When the (110) surface of Mg2AuAg in Fm-3m (6.9 Å film) is calculated with LDA (remark: doubtful: it includes the strain energy of another functional's geometry), the γ_surf is 1.21 J/m2.
We ran PBEsol on Zr substituting for Ca in Ca2RhAgN in P4/mmm (1 in 12) and found that its DOS within ~0.4 eV of EF is 0.403 states/eV per atom.
When the (11-20) surface of Cd3Zn2Se2Te3 in R3m (6.5 Å film) is calculated with MACE-MPA-0 (machine-learned potential), the γ_surf is 0.22 J/m2.
When copper at the gold position (Cu_Au) (6-fold site) in Au3 Ni3 Te8 in R-3m (1 of 6 replaced) is calculated with SOGGA, the substitution energy is -0.04 eV.